## α-quartz SiO2 (space group P3221), F on O's site next to P on Si's site, charge 0
r2SCAN results
Bader charge of one O atom 1.5 Å from the defect center: -1.57 e
O Bader charge averaged over 2 atoms located 1.7 Å from the center of the defect: -1.56 e
Bader charge of one Si atom 2.9 Å from the defect center: 3.24 e
Bader charge of one Si atom 3.1 Å from the defect center: 3.23 e
Bader charge of one Si atom 3.2 Å from the defect center: 3.23 e
Bader charge of one O atom 3.3 Å from the defect center: -1.61 e